Simulation summary

| crystal | space group | functional | elastic constant C11 [GPa] | elastic constant C12 [GPa] | elastic constant C13 [GPa] | elastic constant C33 [GPa] | elastic constant C44 [GPa] |
|---|---|---|---|---|---|---|---|
| Ti₂InS₃ | P3̄m1, no. 164 | PET-OMat-S (machine-learned potential) | 100.9 | 30.51 | 23.10 | 46.55 | -8.19 |